Computed values

A neutral Hg vacancy (next to 1 Se and 3 Te) in Hg2Zn2SeTe3 (P3m1) (32-atom cell, from the pure elements) was studied in r2SCAN meta-GGA (remark: doubtful), where its formation energy E_f equals 1.21 eV.

Substitutional Sr on the Ca site in Ca2Pd3Al4Ge (No. 115) (1 in 8) was studied in r2SCAN meta-GGA, where its substitutional energy equals 0.13 eV.

Np2AsP (No. 123) was studied in MACE-MPA-0 (machine-learned potential), where its K0 equals 111 GPa.

Within DFT (PBEsol), substitutional Sr on the Ba site in Ba3MnN3 (No. 176) (1 in 12) (remark: doubtful) is found to have a total spin magnetic moment of the cell of 3.618 μB.